First-principles data

| Formula | System | Method | Remark | Result |
|---|---|---|---|---|
| splitting of chemisorbed SiF4 into adsorbed SiF3 and a fluorine adatom on Si-terminated C54-type TiSi2(111) | - | r2SCAN+rVV10//rev-vdW-DF2 | not checked against measurements | Δ_rE for separately adsorbed species -0.01 eV |
| reaction Cu(CH3C(O)CHC(CH2)O)(acac)* → Cu(acac)* + CH3C(O)CHC(CH2)O* on Al-terminated θ-CuAl2(001) | acac: acetylacetonate | rev-vdW-DF2 | this method puts whole depositions too far uphill; the surface itself rearranges; a bond is so stretched that an adsorbate may be little more than its pieces | Δ_rE for separately adsorbed species -1.01 eV |
| amorphous Al2O3 with 7.2 OH per nm², carrying the product of Mo(C6H6)2 → Mo(C6H6)* + C6H6 | reaction Mo(C6H6)* + H2 → MoH(C6H6·H)*, 1.11 nm² cell | HSE06-D3(BJ)//r2SCAN+rVV10 | not checked against measurements; one patch of a glass that a learned potential made; the precursor's own reaction is doubtful; the slab has a lower form | final-state energy with products adsorbed, relative to reactants at infinite separation 0.06 eV |
| non-crystalline SiO2 with 4.1 surface OH groups per square nanometer | reaction O-H* + MoCl5 → O-MoCl4* + HCl at a full inhibitor layer of (dimethylamino)trimethylsilane (bound by SiMe3(NMe2) + H* → SiC3H9* + C2H7N; 2.8 per nm²), 1.45 nm² surface unit cell | HSE06-D3(BJ)//r2SCAN+rVV10 | not checked against measurements; one patch of a glass that a learned potential made; the separated products may be too high; the slab has a lower form | overall energy change of reaction from isolated reactants to isolated products 0.48 eV |
| the reaction CH3CH(CH3)NH2* → CH3CH(CH3)NH* + H* on Al/Ni-terminated NiAl(110) | - | RPBE//rev-vdW-DF2 | not checked against measurements | Δ_rE for separately adsorbed species 0.41 eV |
| borosilicate glass with an atomic ratio B:Si = 4:15 (modeled as Si30B8O72) | reaction Si-O + H2O → Si-OH + H-O of one molecule with one Si-O bond, at one 1.63 Å bond picked for a low transition state and for a low product, with the attacked Si bonded to 4 O, and the leaving O to 1 B and 1 Si at an angle of 137° to the bond | PBE0-D3(BJ) on r2SCAN+rVV10 geometries | the same calculation in r2SCAN+rVV10 missed its lab check on reaction energies; the glass is a bond-switching model | energy of reaction from the separated gas molecule and glass, negative when energetically favored -0.75 eV |
| elementary step CH2CHCH* + * → CHCHCH* + H* on Cu(111) | - | r2SCAN+rVV10//rev-vdW-DF2 | not checked against measurements | Δ_rE for separately adsorbed species 0.32 eV |
| W native oxide, modeled as a-WO3 with 4.1 OH/nm² | reaction C3H9OSi* + H* → C3H10OSi at a full inhibitor layer of (dimethylamino)trimethylsilane (bound by SiMe3(NMe2) + H* → SiC3H9* + C2H7N; 2.7 per nm²), 1.46 nm² surface unit cell | r2SCAN+rVV10 | this method missed its lab check on layers' densities and losses; one patch of a glass that a learned potential made | reaction energy including product desorption 2.82 eV |
| reaction MoCp(CO)2(NO)* + O* → MoCp(CO)(NO)* + CO2* on Mo(110) | - | RPBE//rev-vdW-DF2 | this method puts whole depositions too far uphill | Δ_rE for separately adsorbed species 1.40 eV |
| elementary step AlH(CH3)2F* + RuF4* → Al(CH3)2F* + RuHF4* on Al-terminated RuAl(100) | - | RPBE//rev-vdW-DF2 | this method puts whole depositions too far uphill | Δ_rE for separately adsorbed species 0.45 eV |
| elementary reaction TaNI4* + H* → TaNI3* + HI* on ε-TaN(10-11) with N termination | - | rev-vdW-DF2 | this method puts whole depositions too far uphill | Δ_rE for separately adsorbed species 1.21 eV |
| the reaction HCHO* → CH2* + O* on Si-terminated NiSi2(111) | - | rev-vdW-DF2 | not checked against measurements | Δ_rE for separately adsorbed species 0.13 eV |